{"compound": "V_C near the interface of Al₂O₃ on the 4H polytype of SiC, (0001) face", "system": "5.9 Å into the 4H-SiC from interface 2, the C face, (000-1), of 4H-SiC against Al2O3, at a site bonded to 4 Si", "method": "HSE06", "remark": "one site in one model; this method missed its lab check", "(+1/0) charge transition level above the VBM of amorphous Al₂O₃ [eV]": 4.24, "CTL (+1/0) depth below the a-Al₂O₃ CBM [eV]": 1.20, "E(0/-2) − EV in terms of the 4H-SiC valence band edge [eV]": 2.82, "0/-2 transition level below the CBM of 4H-SiC [eV]": 0.32, "(0/-2) charge transition level above the VBM of amorphous Al₂O₃ [eV]": 5.39, "CTL (0/-2) depth below the a-Al₂O₃ CBM [eV]": 0.05}